Simulation summary

MoW2N3 (P-6m2), neutral B interstitial, 24-atom supercell at +2% equibiaxial strain parallel to (0001), pure elements as reservoirs
functional: MACE-MPA-0 (machine-learned potential)
formation energy: 3.0 eV

Ge2SSe (R3m), neutral H interstitial, 28-atom cell, from the pure elements
functional: LDA
formation energy: 1.1 eV

ZnCd3S4 (Cm), neutral S vacancy (site 1 of 4), 32-atom cell, from the pure elements
functional: SevenNet-0 (machine-learned potential)
formation energy: 2.5 eV

GeC, neutral C-on-Ge antisite in a sheet, 32-atom cell, Ge-rich
functional: PBE
remark: doubtful
formation energy: -0.8 eV

TaNbAsP (Imm2), neutral As-on-Ta antisite, 36-atom cell, from the pure elements
functional: PBE
remark: doubtful: it includes the strain energy of another functional's geometry
formation energy: 3.8 eV

Ge5Si (Cm), neutral Si vacancy defect, biaxially strained by +1% in the (001) plane, supercell of 30 atoms, silicon-rich
functional: PET-OMAD-S (machine-learned potential)
formation energy: 2.2 eV

ordered MgS0.25Se0.75 (Pm), neutral Mg vacancy defect (site 4 of 4), 32-atom supercell, referenced to the pure elements
functional: PBEsol
formation energy: 5.3 eV

Ti3WC4 (R-3m), neutral C vacancy defect (next to 6 Ti), 32-atom supercell, referenced to the pure elements
functional: PET-MAD-S 1.6 (machine-learned potential)
formation energy: 1.0 eV

silicon-I, neutral Li interstitial, 32-atom supercell, referenced to the pure elements
functional: LDA
formation energy: 0.1 eV

SnInK (F-43m), neutral Sn on the In site, 24-atom supercell, referenced to the pure elements
functional: PET-OMat-S (machine-learned potential)
formation energy: -0.1 eV

SnGe10Si (Pm), neutral Ge self-interstitial, 24-atom supercell, referenced to the pure elements
functional: r2SCAN
remark: doubtful: it includes the strain energy of another functional's geometry
formation energy: 3.9 eV

Si7C (Amm2), neutral Si vacancy (site 2 of 5), 32-atom cell, Si-rich
functional: PBE
formation energy: 1.6 eV

Zn2MgO3 (P3m1), neutral O vacancy defect (next to 4 Zn), in-plane biaxial strain of +0.75%, (0001) orientation (pseudocubic {111}), 24-atom simulation cell, elemental phases as reference
functional: PBE
formation energy: 3.8 eV

Nb2WMoSe8 (Pmm2), neutral Nb vacancy (site 2 of 2), 24-atom cell, from the pure elements
functional: optB88-vdW
remark: doubtful: it includes the strain energy of another functional's geometry
formation energy: 4.8 eV

MgZnO2 (R3m), neutral Zn-on-Mg antisite, under +3% of biaxial strain in the (0001) plane ({111} on the underlying cubic axes), 28-atom cell, from the pure elements
functional: AM05
remark: doubtful: it includes the strain energy of another functional's geometry
formation energy: 2.3 eV

antimony(III) telluride (R-3m), neutral Sb vacancy defect, supercell of 35 atoms, under tellurium-rich conditions
functional: PBEsol+D3
remark: doubtful: it includes the strain energy of another functional's geometry
formation energy: 1.6 eV